{"compound": "Mo/Si-terminated A15 Mo3Si(100) under a thin melt-quenched SiO2 layer", "system": "layer atom density 38 per nm², sample mean (N = 2), simulation cell area 95 Å²", "method": "DFT-r2SCAN", "remark": "a learned potential made the layer", "mean Mo-O bond length between added atoms and the substrate [Å]": 2.19, "mean Mo-Si bond length between added atoms and the substrate [Å]": 3.06, "mean Si-O bond length between added atoms and the substrate [Å]": 1.77}